First-principles data

1. Li5FBr4 (space group I4/mmm): DFT (PBE) hole effective mass mh* harmonically averaged over directions 1.152 m_e
2. MgZn5O6 (space group P3m1), (10-10) in-plane biaxial strain of +1.6%: DFT (PBE) (remark: doubtful: the differences between the cells may be largely numerical noise or rounding) hole effective mass mh* harmonically averaged over directions 0.576 m_e